Simulation summary

Compound	Space group	System	expt.	Theory	Remark	Result
CHfSiO6	P1	+3% biaxial strain in the (100) plane	-	DFT (PBEsol)	doubtful	reciprocal of the direction-averaged inverse hole effective mass 2.460 m_e
rhombohedral RuIr3O8	R-3	-	-	DFT (PBE)	-	length of lattice vector a 6.951 Å; c-axis lattice parameter 8.505 Å; mass per unit volume 11.28 g/cm³; nearest-neighbor distance averaged over all atoms 2.005 Å; min. O–1NN distance 2.001 Å; maximum distance from O to its first-shell neighbors 2.019 Å
tetragonal LaCu2Si2	I4/mmm	+4.5% uniaxial strain along [110]	unstrained LaCu2Si2 (ThCr2Si2 type, I4/mmm): band gap = 0 eV (a metal, no gap)	r2SCAN meta-GGA	-	theoretical bandgap energy 0.00 eV
HfTaV4	R-3m	-4.5% biaxial strain in the (11-20) plane	-	AM05	-	theoretical bandgap energy 0.00 eV
elpasolite K2LiScF6	Fm-3m	at 6 GPa	-	MACE-MPA-0 (machine-learned potential)	-	G_VRH 36.28 GPa; E_VRH 92.10 GPa; elastic tensor component C11 111.4 GPa; elastic tensor component C12 44.12 GPa; elastic tensor component C44 38.14 GPa; Poisson's ratio ν_H in the Hill approximation 0.269
Zn4TeSe3	P-43m	at 2 GPa	-	DFT (PBE)	doubtful	average high-frequency dielectric constant 7.912; static refractive index n(0) averaged over directions 2.813
Ba2SrTi3O9	P4/mmm	-	-	PBE0	-	theoretical minimum direct energy gap 4.042 eV
SnTaVS6	-	free-standing 2D crystal	-	r2SCAN meta-GGA	-	total magnetic moment per atom 0.18 μB per atom
trigonal Au3InSn4	P-3m1	-	-	DFT (PBEsol)	-	formation energy -0.14 eV per atom
rhombohedral ordered Na0.5Li0.5Ta0.5Nb0.5O3	R3	-	-	r2SCAN meta-GGA	-	theoretical minimum direct energy gap 3.641 eV
rhombohedral ordered Al0.6Ga0.4P0.6Sb0.4	R3m	-	-	r2SCAN meta-GGA	doubtful: the gap is so narrow that the bands may be inverted	electron effective mass m* 0.15 m_e
monoclinic MgZn2O3	Cm	-0.75% biaxial strain in the (001) plane	-	rigid-ion Morse (force field)	-	E_strain 0.679 meV per atom; average of the two in-plane principal stresses (tension taken as positive) -1.230 GPa